Q: What does r²SCAN give for UCo<sub>2</sub>P<sub>2</sub> (space group I4/mmm)?
A: The net magnetic moment is 0.4 μB per atom.